Computed values

## GaN, (Be<sub>Ga</sub>–O<sub>N</sub>) defect complex, charge 0, atom: Be with 3 N at 1.73 Å, part of the defect
r2SCAN ΔSCF results
remark: such values missed their lab check, which had only other elements; functionals differ on Be's initial-state shifts
initial-state contribution to the Be 1s core-level shift relative to substitutional Be on the Ga site in charge state -1: 0.57 eV
final-state screening term in ΔE<sub>B</sub>(Be 1s) relative to Be_Ga(q = -1): 0.29 eV